{"compound": "crystalline TaVN2 on amorphous Al2O3 with 4.5 O/nm² between them", "method": "r2SCAN with HSE06 band edges", "remark": "a learned potential made the glass; doubtful", "p-type Schottky barrier [eV]": 2.967}